With GGA-PBE, we obtain for Si₃GeAs₄O₂ (space group P1, triclinic) (remark: doubtful: it includes the strain energy of another functional's geometry) an energy of mixing from Si2As2O and Ge2As2O in the Cmc21 structure of -3.126 meV/atom.